Calculated properties

* ordered Ge0.75Si0.25O2 (space group C2), +1.6% (010) biaxial strain, out-of-plane dimension fixed: PBE average electron effective mass 0.53 m_0
* high quartz (silica), (0001) biaxial strain, ε = -2%: PBE average electron effective mass 0.52 m_0; vs expt.: SiO2 (amorphous): electron mass = 0.5 m_e (film, tunnelling effective mass, thermally grown thin oxide, Fowler-Nordheim tunnelling)
* Cd3MnTe4 (cadmium manganese telluride) (space group Pmm2), (001) biaxial strain, ε = +4.5%: r2SCAN+rVV10 average electron effective mass 0.13 m_0
* ZrGe2N4 (space group R3m): PBEsol average electron effective mass 0.15 m_0